Simulation summary

r²SCAN predicts that 4H-SiC (P63mc) with Ti on 1.56% of the C sites (7.6×10²⁰ cm⁻³) (periodic array of neutral dopants, site beside 4 Si (quasi-cubic), at the undoped r2SCAN lattice, site symmetry m, no spin-orbit coupling) (remark: not checked against measurements) has a theoretical mean energy of the lowest Ti d level in the gap (above the valence band edge) of 1.06 eV, a theoretical bottom of the lowest Ti d level in the gap (above the valence band edge) of 0.92 eV, a theoretical top of the lowest Ti d level in the gap (above the valence band edge) of 1.20 eV, a filling of the lowest Ti d level in the gap of 100 % and a share on Ti of the lowest Ti d level in the gap of 45 %.